First-principles data

crystal, space group, method, density of states within about 0.4 eV of the Fermi energy [states/eV per atom], largest normal-mode wavenumber at the simulation cell's Brillouin-zone center [cm-1], enthalpy of mixing ΔH_mix from the Cm end members TaPt2S3Se3 and TaPt2S3Te3 [meV atom⁻¹]
TaPt2S3TeSe2, Cm, r2SCAN+D3(BJ), 0.353, 379.9, -28.47